{"formula": "HfTeO5", "sg": "C2/c", "xc": "r2SCAN", "splitting between the lowest and next conduction bands at the conduction band minimum [eV]": 2.31, "closest approach in energy of the top valence band to the next lower band around the VBM [eV]": 0.19, "hole effective mass in the lightest direction [m₀]": 1.56, "largest principal effective mass of holes [m₀]": 4.90, "energy separation between the VBM and the opposite-spin valence band edge [eV]": 0.00, "vertical energy spacing from the valence band edge to the next band below [eV]": 0.34}